formula  symmetry  system  functional  remark  result
bare (110) face of RuAl  -  surface Ru atom (bonded to H, 6 Al and 4 Ru; level with the adsorbate-free surface's top heavy atom; one of 2 alike) beside intact adsorbed HNEt2, adsorption density 1.00 nm⁻²  PBEsol ΔSCF on r2SCAN+rVV10 geometries  its lab check passed, but had no case like this; its calibration, in a metal, may not carry over  core-level Ru 3d5/2 binding energy (from the Fermi level, calibrated to one measured line) 278.58 eV
free-standing pristine monolayer h-BN, at 4% biaxial tension  -  -  HSE06+rVV10 on r2SCAN+rVV10 geometries  -  highest filled level relative to the vacuum -6.73 eV; lowest empty level relative to the vacuum -1.07 eV
Rh(CO)* on Rh(211)  -  -  optB88-vdW//rev-vdW-DF2  the same calculation in rev-vdW-DF2 missed its lab check  formation energy (against Rh(s), CH4(g), H2O(g) and H2(g)) 0.97 eV
Ba-doped tetragonal (P42/nmc) ZrO<sub>2</sub> with Ba on 3.12% of cation sites and compensating vacancies on 1.56% of O sites  -  in-plane lattice fixed to the polar phase's (001) plane at +1% biaxial strain, most stable orientation of this phase, one Zr<sub>31</sub>BaO<sub>63</sub> special quasirandom structure  DFT-r2SCAN  the same calculation in r2SCAN+rVV10 missed its lab check; the tetragonal cell is distorted, and is tetragonal only on average; linear only in small fields  mean static permittivity (at fixed strain) 38.5; static permittivity normal to the film (at fixed strain, with its fourfold axis in the film's plane) 41.8; lowest principal static permittivity (at fixed strain) 19.6; middle principal static permittivity (at fixed strain) 40.6; highest principal static permittivity (at fixed strain) 55.4
V_Ga–H complex near the a-SiO<sub>2</sub>/a-InGaZnO<sub>4</sub> interface  -  2.6 Å deep in a-InGaZnO<sub>4</sub>, measured from interface 1  DFT-r2SCAN  one site in one model; includes a wider rearrangement of the stack; not checked against measurements  passivation reaction energy (negative if exothermic) exchanging atoms with H2 molecules (Fermi level at mid-gap of amorphous InGaZnO4) -2.41 eV
a free-standing (111) film of 5 cation layers cut from non-polar orthorhombic (Pbcn) HfO2  -  indexed on a 4.9 × 5.7 × 5.2 Å cell, with 2 × (O replaced by 2 F) on each face per 48 Å² cell  one-shot HSE06 on r2SCAN+rVV10 orbitals and geometries  not checked against measurements; the k-mesh can miss a band edge  ionisation energy (mean of both faces) 9.83 eV; electron affinity (mean of both faces) 3.28 eV; computed band gap (counting any surface states) 6.55 eV
reaction SiCH3* + H* → CH4* + Si* on Si-terminated tetragonal WSi2(112)  -  -  harmonic transition-state theory on rev-vdW-DF2  this method missed its lab check on barriers  log10 of the forward rate constant in s⁻¹ (200 °C, per site at unit coverages) -9.8; log10 of the forward rate constant in s⁻¹ (300 °C, per site at unit coverages) -5.7; log10 of the forward rate constant in s⁻¹ (400 °C, per site at unit coverages) -2.8; log10 of the backward rate constant in s⁻¹ (300 °C, per site at unit coverages) -4.5
L12 VRh<sub>3</sub>  -  -  DFT-r2SCAN  not checked against measurements  Fermi surface area summed over both spins 33.0 Å⁻²; mean Fermi velocity 6.06 ×10⁵ m/s; density of states at the Fermi level 0.516 states/(eV atom)
fluorinated m-ZrO<sub>2</sub>(-111) with 18.0 F/nm²  -  ligand transfer F* + HI → I* + HF, which hands I to a top Zr atom (originally bonded to 5 F and 3 O), A = 1.33 nm² per surface cell  ωB97M-V//r2SCAN+rVV10  not checked against measurements; the starting site has a lower form; the surface is metastable, as it has a lower form  adsorption energy before reaction (negative if bound) -0.41 eV; reaction energy (from the separated reactants to the separated products) 0.59 eV; reaction energy (from the separated reactants to the adsorbed products, before desorption) 0.21 eV; desorption energy of the gaseous product 0.38 eV
the aqueous equilibrium [Ni(H2O)6]²⁺ + CO3²⁻ ⇌ [Ni(CO3)(H2O)4] + 2 H2O  -  ligand, in any protonation state: carbonate  ωB97M-V/C-PCM//B3LYP-D4 with no outer waters  the same calculation in ωB97M-V/SMD missed its lab check  log10 of the binding constant at 25 °C 26.6
a free-standing (001) film of 6 cation layers cut from polar orthorhombic (Pca21) Hf0.5Zr0.5O2  -  polar axis c, Hf and Zr in alternate planes, with 2 HF taken up on each face per 26 Å² cell, faces named by its polarization as cut  r2SCAN+rVV10  not checked against measurements; the film left that phase as it relaxed, and what it became depends on the search; sensitive to the arrangement of H  vacuum level at the polarization's positive face minus that at its negative face 0.00 eV
(100) surface of Si<sub>0.5</sub>Ge<sub>0.5</sub> with each dimer capped by OH at silicon and H at germanium, the groups alternating sides along the row  -  C atom (in C5H8O2; bonded to O and 2 C) of reacted acetylacetone (enol) (inserted into a surface Ge-Si bond), adsorption density 0.82 nm⁻²  r2SCAN ΔSCF on r2SCAN+rVV10 geometries  not checked against measurements; one random arrangement of the alloy; other products may be lower  initial-state part of the C 1s shift (relative to C bonded to O and 2 C in gaseous Hacac, 1.31, 1.38 and 1.49 Å from its heavy neighbours) -0.52 eV
ZnInGaO<sub>4</sub>  No. 160  Y atom occupying a Ga lattice site, modeled as ordered, uncharged defects at 1E20/cm³  PBEsol (partly with r2SCAN force constants) + T-matrix and Boltzmann transport  the same calculation in r2SCAN missed its lab check; the real, disordered material conducts heat much less well  mean phonon-defect scattering rate from the mass change alone (0.5 THz) 0.00047 ns⁻¹; mean phonon-defect scattering rate from the mass change alone (1 THz) 0.0075 ns⁻¹; mean phonon-defect scattering rate from the mass change alone (1.5 THz) 0.042 ns⁻¹; mean phonon-defect scattering rate from the mass change alone (2 THz) 0.13 ns⁻¹; mean phonon-defect scattering rate from the mass change alone (3 THz) 0.35 ns⁻¹; mean phonon-defect scattering rate from the mass change alone (4 THz) 3.5 ns⁻¹
NiSi  No. 62  Cl in an interstitial position, most stable site, Cl takes a site of Si and pushes that atom out, Cl next to 6 Ni and 3 Si, one Si atom moved from its own site to a site of Ni, host Ni displaced off the lattice sites, Cl taken from Cl2 gas  PBEsol on rescaled r2SCAN geometries  not checked against measurements; the small cell strains the interstitial, raising its energy  solution energy (without zero-point energy) 4.54 eV; solution energy (with zero-point energy from r2SCAN) 4.56 eV
the gas-phase reaction Al(dmap)3 → Al(dmap)2 + dmap  -  dmap: 1-dimethylamino-2-propoxo  a collision-limit estimate on PBE0-D3(BJ)  not checked against measurements  log10 of an upper bound on the high-pressure rate constant in s⁻¹ (200 °C) -30.8; log10 of an upper bound on the high-pressure rate constant in s⁻¹ (300 °C) -21.6; log10 of an upper bound on the high-pressure rate constant in s⁻¹ (400 °C) -15.2
H/Si(001)-(2×1) (fully covered apart from the reacting sites)  -  band of the bend of SiH bonded to B and two Si (mixed with the rock of BH2 bonded to Ge and Si; one mode per cell) at the reacting site after the step BH3(g) → BH2* + H* (at the two atoms of one dimer (bare Si and bare Ge)), A<sub>cell</sub> = 2.4 nm²  DFT-PBEsol  the product may have lower forms  harmonic wavenumber 593 cm-1
pristine W(110)  -  octylphosphonic acid adsorbed, cell footprint 1.48 nm², gas pressure set to 10 Pa  transition-state theory on r2SCAN+rVV10  crowded by its periodic images  log10 of the equilibrium fractional coverage by the intact molecule, ignoring reactions (250 °C) 0.0
stack of α-In2Se3-type In2S3 (fourfold side down), α-In2Se3-type In2S3 (fourfold side down) and α-In2Se3-type In2S3 (fourfold side up) (bottom to top) in AbBcA BcCaB CbAaC stacking  -  sites labeled bottom to top, uppercase for anions and lowercase for cations  optB86b-vdW  not checked against measurements  lattice constant (fixed at the lone layer's) 3.882 Å
fluorinated (111) surface of cubic bixbyite In<sub>2</sub>O<sub>3</sub>, 3.4 F atoms/nm²  -  reaction In* + 3 F* + 2 HCl(g) → In vacancy + InFCl2(g) + 2 HF(g) at a top In atom (originally bonded to 3 O and 3 F), A = 1.78 nm² per surface cell  ωB97M-V//r2SCAN+rVV10  r2SCAN+rVV10 missed its lab check on which materials etch  overall reaction energy per atom removed 5.37 eV
gaseous RhCl(PF3)  -  name: chloro(trifluorophosphine)rhodium  ωB97M-V//ωB97X-D3(BJ)  a ground state's spin is unsure  Cl 3p share of the orbital emptied by vertical ionization 68 %; Rh 4d share of the orbital emptied by vertical ionization 26 %; root-mean-square radius of the orbital emptied by vertical ionization 1.7 Å
ionizing collision of an electron with a free CI<sub>4</sub> molecule producing CI<sub>3</sub> + I⁺ + 2e  -  -  B2GP-PLYP-D3(BJ)//ωB97X-D3(BJ)  this method's mean absolute error is over its lab check's limit  thermochemical threshold energy at 0 K 11.93 eV
a single W adatom on Al(111)  -  -  transition-state theory on PBEsol  the same calculation in r2SCAN+rVV10 missed its lab check on barriers; functionals disagree on its spin; the prefactor is assumed, and may be tenfold off; only a scale, as the barrier is under 3 kT  rate per path of exchange with a surface atom (250 °C) 8.7e+11 s⁻¹; rate per path of exchange with a surface atom (400 °C) 2e+12 s⁻¹
Au(111)/w-ZnO(0001)/Au(111) capacitor in short circuit  -  8 cation planes in the film, lattice mismatch taken up by straining the fcc gold, sharp-interface monodomain model  PBEsol with a finer k-mesh on r2SCAN+rVV10 geometries  the same calculation in r2SCAN+rVV10 missed its lab check; an electrode reconstructed; carriers spilled into the film in r2SCAN+rVV10, so barriers and fields reflect a pinned band edge, not the interface; includes any change in the interface's bonding  change in the electron barrier on polarization switching (pointing away from the electrode minus toward it) 0.44 eV
As–Lu pair (neutral atoms, isolated)  -  lowest-energy spin-unrestricted solution found  scalar-relativistic r2SCAN  -  expectation value of S² (0.8 Å apart) 2.01; expectation value of S² (0.9 Å apart) 2.01; expectation value of S² (1 Å apart) 2.00; expectation value of S² (1.1 Å apart) 2.00; expectation value of S² (1.2 Å apart) 2.01; expectation value of S² (1.3 Å apart) 0.00
Ir(EtCp)(chd) adsorbed on Ir(111) precovered with 5.6 NH per nm²  -  1.61 nm² cell, chd: 1,3-cyclohexadiene  r2SCAN+rVV10//rev-vdW-DF2  the same calculation in rev-vdW-DF2 missed its lab check on clean surfaces; the layer has a lower arrangement that the search missed; the search may have missed a lower arrangement of the layer; it binds differently on the clean surface  change in adsorption energy from the clean surface (positive if weaker) 0.42 eV
CsCl-type NiAl(110)–O–CsCl-type NiAl(110) junction with 6.9 O atoms per nm²  -  lower layer first, close-packed rows parallel  DFT-r2SCAN  this method missed its lab check; an idealized interface; the parted faces rebuild  work of separation (at the weakest cut) 2.81 J/m²
Mo adsorbed on the Si-terminated (112) surface of tetragonal MoSi<sub>2</sub> with 12.1 preadsorbed F atoms per nm²  -  lateral cell area: 1.24 nm²  rev-vdW-DF2  the surface itself rearranges; an adsorbed atom has sunk below the surface; may include a further rebuilding of the surface  shortest bond from adsorbate Mo to surface Mo 2.45 Å; shortest bond from adsorbate Mo to surface Si 2.51 Å
Nb  Im-3m  jump of one solute Ga atom into a neighboring Nb vacancy, 2.86 Å jump with fractional vector 0.5, 0.5, 0.5  DFT-PBEsol  not checked against measurements  energy barrier 0.69 eV
α-cristobalite-type SiO<sub>2</sub>(101) with 4.9 CH<sub>3</sub>/nm² attached to surface silicon atoms  -  Cl atom (bonded to Al) of intact adsorbed AlMe2Cl, adsorption density 0.61 nm⁻²  HSE06 ΔSCF on r2SCAN+rVV10 geometries  not checked against measurements  core-level Cl 2p3/2 binding-energy shift (relative to Cl bonded to Al in gaseous AlMe2Cl) -2.06 eV
layered hexagonal (held flat) AlN with Mg on 4.17% of the cation sites and Ti on 4.17% of the cation sites  -  stress-free, one quasi-random Al44Mg2Ti2N48 cell  r2SCAN+rVV10  -  volume per cation site 19.65 Å³; c/a ratio 1.253
anatase-type TiO<sub>2</sub> with Ti-site co-doping by 2 In and 1 W per 8 formula units  -  minimum-energy configuration among those examined, symmetry P1, at zero applied stress  r2SCAN+rVV10  not checked against measurements  share of O in the valence band edge 0.95; share of Ti in the conduction band edge 0.97
rearranged form of bare C54-TiSi2(001), after adsorbing 15.3 Cl per nm²  -  removal of one surface atom as TiCl4(g), A = 1.57 nm² per surface cell  r2SCAN+rVV10  not checked against measurements; a rebuilt layer, which a real surface needn't reach; an upper bound  removal energy (at the easiest site found, with any ligands taken from the surface) 0.64 eV